- Pt₂NiGe (space group Fmmm, #69): hybrid DFT (HSE06) (remark: doubtful: the average over energy may be far from the value at the Fermi level itself, and can even change the other way) density of electronic states g(E) within roughly 0.2 eV on either side of the Fermi level 0.225 states/eV per atom
- Sr₂InO₃Cl (space group P4/nmm, #129): DFT (r2SCAN) m_e* 0.37 m0
- ordered KMgP₀.₅As₀.₅ (space group P4mm, #99): PET-OMAD-S (machine-learned potential) average volume per atom 25.4 Å³ per atom
- RbScTe₂ (space group R3̄m, #166), uniaxial strain ε = +1% along [11̄00]: TASK calculated band-gap energy 1.73 eV
- ordered BaGa₀.₅Al₃.₅ (space group P4̄m2, #115): revTPSS calculated band-gap energy 0.00 eV
- Rh₃Pt₆ZnCd₂ (space group C2/m, #12): DFT (r2SCAN) average volume per atom 15.2 Å³ per atom
- Zr₈MgAl (space group P4/m, #83): hybrid DFT (HSE06) minimum optical phonon frequency ω_min at the Γ point (imaginary modes negative) 82.62 cm^-1
- Sc4InAl (space group P-6m2), +3% shear strain between [0001] and [1-100]: PET-MAD-S 1.6 (machine-learned potential) minimum optical phonon frequency ω_min at the Γ point (imaginary modes negative) 77.02 cm^-1
- ordered Rb₀.₅Na₀.₅AgSeTe₂ (space group C2, #5): vdW-DF3-opt2 (remark: doubtful: it includes the strain energy of another functional's geometry) formation energy referenced to the C2/c phases of RbAgSeTe₂ and NaAgSeTe₂ 8.833 meV/atom
- CsRb₂InBr₃Cl (space group Pm, #6), (001) biaxial strain, ε = -0.8%: DFT (r2SCAN) strain energy 0.231 meV/atom, half-trace of the in-plane stress tensor (compression negative) -0.116 GPa
- MgIrZn (space group Imma, #74): optB86b-vdW E_form -0.33 eV atom⁻¹
- SnSiC (space group P3̄m1, #164), uniaxial strain ε = -3% along [11̄00]: SevenNet-0 (machine-learned potential) strain energy 2.918 meV/atom, uniaxial stress (tension positive) -1.518 GPa
- Zn₂Si (space group P3̄m1, #164): DFT-PBEsol (remark: without LO-TO splitting) top zone-centre optical mode 211 cm^-1
- MnRu₂Bi (space group Fm3̄m, #225), in the MnRu₂Sb lattice: OFR2 density of electronic states g(E) within roughly 0.2 eV on either side of the Fermi level 0.692 states/eV per atom, average Fermi velocity 2.894 10⁵ m/s, spin polarization near E_F 91.58 %, maximum local spin moment 3.522 μB
- BaPt2B2C (space group I4/mmm): DFT-PBEsol elastic stiffness constant C33 307.7 GPa, elastic stiffness constant C44 69.95 GPa, isotropically averaged Drude plasma energy 3.593 eV, ω_p (basal plane) 3.555 eV, Drude ħω_p (c-axis component) 3.668 eV, directionally averaged resistivity–mean free path product 26.68 10⁻¹⁶ Ω m²
- ScLiSe₂ (space group P3̄m1, #164): r2SCANh calculated band-gap energy 1.97 eV